| Crystal | System | Method | Remark | Result |
|---|---|---|---|---|
| the gas-phase reaction Al(C2H5)2(EtCp) → Al(EtCp) + CH3CH2CH2CH3 | - | CCSD(T)//PBE0-D3(BJ) | not checked against measurements | reaction enthalpy at 298 K 15.3 kJ/mol |
| Ia-3 phase of In2O3 with niobium incorporated at 3.12% of its indium sites (9.5×10²⁰ dopants per cm³) | ordered array of neutral impurities, 6 nearest-neighbor O, pure host's r2SCAN lattice, local symmetry 2, spin-orbit coupling neglected | LAK on r2SCAN geometries | not checked against measurements; another form is close in energy, and other methods may prefer it | Fermi level above the conduction band edge 1.486 eV |
| the transition state for diffusion of C into the Si-terminated C54-TiSi2(111) surface | axes a < b < c, 1.5 C atoms/nm², between its most stable site up to 2.15 Å deep and that 2.15 to 4.3 Å deep | rev-vdW-DF2 | the clean surface is partly reconstructed | vibrational frequency of C in the fixed host (lower of two modes across the path) 322 cm⁻¹; vibrational frequency of C in the fixed host (higher of two modes across the path) 856 cm⁻¹ |
| clean Cu(100) | reaction HfCl4 → HfCl3* + Cl*, surface cell area 1.01 nm², p = 10 Pa | transition-state theory on r2SCAN+rVV10 | this method missed its lab check on sticking probabilities; the product can fall back, so it assumes a further step that takes 1 s | log10 of the net rate per site in s⁻¹, ignoring competing reactions (150 °C) -2.1; log10 of the net rate per site in s⁻¹, ignoring competing reactions (250 °C) -1.5; log10 of the net rate per site in s⁻¹, ignoring competing reactions (350 °C) -1.4; log10 of the net rate per site in s⁻¹, ignoring competing reactions (450 °C) -2.5 |
| •N≡Si2Ga center near the Si3N4 interface with polar GaN surfaces | 1.1 Å into the amorphous Si3N4 from interface 1, the Ga face, (0001), of GaN against Si3N4, total charge 0, reaction: N• + H2 → N-H + H | LC-ωPBE + transition-state theory with a kT/h prefactor | one path at one site in one model; the released atom ends up bonded, not free; an end point may not be fully relaxed; more than one step, with one saddle converged; not checked against measurements | log10 of the zero-point-corrected forward rate per second (at 125 °C) 10.9; log10 of the zero-point-corrected forward rate per second (at 400 °C) 12.0 |
| surface reaction CHC_ads → CH_ads + C_ads at the Hf/N-terminated (100) surface of HfN | - | rev-vdW-DF2 | not checked against measurements; the program warned about an electronic state | reaction energy (each species adsorbed separately) 1.62 eV |
| amorphous GaZnO_x (Ga/Zn = 1/5) | Ga atom (bonded to 4 O; 3.26 Å from the defect) at an O vacancy (charge 0; the missing O was bonded to 1 Ga and 2 Zn; nearest metals Ga at 1.6 Å, Zn at 1.6 Å, Zn at 1.7 Å, Zn at 3.2 Å and Ga at 3.3 Å) | DFT (r2SCAN) | such values missed their lab check; a learned potential made the glass | quadrupole coupling C_Q of ⁷¹Ga 26.3 MHz; field-gradient asymmetry η 0.62 |
| H_O in a-InSnO (In:Sn = 9:1) | charge: +1, H–In bonds: 2.01 Å and 2.09 Å, nearest O to H: 2.65 Å | DFT (r2SCAN) | a learned potential made the glass; this method's wavenumbers just missed their lab check | highest harmonic wavenumber of H 1134 cm-1; Bader charge of H -0.50 e |